Computed values

MgCo6Ga6 [P6/mmm] by DFT (PBE) → density of states within about 0.4 eV of the Fermi level 0.947 states/eV per atom, spin polarisation near the Fermi level -49.00 %, largest spin moment on one atom 0.554 μB
ZnIn2Se4 [I-4] by PBE+D4 → formation energy -0.6 eV per atom
hexagonal IMoP [P-6m2] by DFT-LDA (remark: doubtful: it includes the strain energy of another functional's geometry) → formation energy 0.0 eV per atom
half-Heusler BiPtY by CHGNet 0.3.0 (machine-learned potential) → volume 26 Å³ per atom
Zn4GeSiO8 [I-4], +1% uniaxial strain along [110] by DFT (PBE) → volume 12 Å³ per atom
Mo4SSe7 [Pm], -2.4% uniaxial strain along [100] by GFN1-xTB (tight binding) (remark: doubtful: it relaxed to a cell whose proportions differ from the given one's by over 8%) → calculated smallest direct gap 1.166 eV
trigonal CdNbSb2 [P3m1] by MACE-MPA-0 (machine-learned potential) → elastic constant C11 35.84 GPa, elastic constant C12 46.95 GPa, elastic constant C13 30.62 GPa, elastic constant C33 85.59 GPa, elastic constant C44 -31.01 GPa
cubic CaMoO6Sr2 [Fm-3m] by DFT (PBEsol) → formation energy -2.7 eV per atom